TASK run on an O vacancy with added S near the interface of amorphous SiO2 on amorphous InGaZnO4, 3.3 Å into the amorphous InGaZnO4 from interface 1 (remark: one site in one model; the glass itself may hold the carrier; the passivant doesn't stay bonded at the defect; includes a wider rearrangement of the stack; an unsure charge correction; the same calculation in HSE06 missed its lab check) finished: Fermi level above the amorphous InGaZnO4 VBM at which charge states +6 and 0 have equal formation energy = 1.52 eV